{"formula": "CaYPt4Sn2", "sg": "P-6m2", "xc": "r2SCAN meta-GGA", "N(E) within ~0.2 eV of E_F [states/eV per atom]": 0.477}
{"formula": "Zr3NbC2N2", "sg": "R-3m", "case": "(11-20) slab, 4.8 Å film", "xc": "HSE06 hybrid DFT", "N(E) within ~0.2 eV of E_F [states/eV per atom]": 0.261}
{"formula": "Zr3PtN", "sg": "Cmcm", "case": "(110) slab, 9.6 Å film", "xc": "HSE06 hybrid DFT", "N(E) within ~0.2 eV of E_F [states/eV per atom]": 0.478}
{"formula": "Zr5CN4", "sg": "Immm", "case": "(010) slab, 4.6 Å film", "xc": "DFT (PBEsol)", "remark": "doubtful", "N(E) within ~0.2 eV of E_F [states/eV per atom]": 0.497}